First-principles data

SiPh(OMe)3 adsorbed on W(110), with half a layer of O in threefold hollows (2×1), not dissociated, surface concentration 0.59E14 cm-2 / rev-vdW-DF2 / d_min(O_ads-W_surf): 2.46 Å